Cp2MoH2/O2/CH3OH thermal ALD process for Mo on Mo(110), doses: 10 Pa for 2 s then 100 Pa for 10 s then 100 Pa for 10 s, with 5 s purges | a mean-field microkinetic model on RPBE//rev-vdW-DF2 (worse than guessing on published processes) (remark: this model missed its lab check; the model has no sink for the precursor's carbon, so any that stays limits growth; saturation is unsure, as dense layers rebuild the surface; self-limited growth, with solid MoO2 favoured) | net per-cycle Mo growth at 100 °C: 0.82 atoms/nm²